Crystal, Symmetry, Theory, Result
MgV₂S₄, "Fd3̄m, cubic", mBEEF, average DOS within approximately ±0.4 eV of the Fermi level 0.609 states/eV per atom; degree of spin polarisation around EF 99.99 %; maximum atom-resolved spin moment 2.007 Bohr magnetons
Pb4CdS3Se2, I4/mmm, r²SCAN, orientationally averaged effective hole mass (harmonic average) 0.193 m0; median optical transition energy 3.316 eV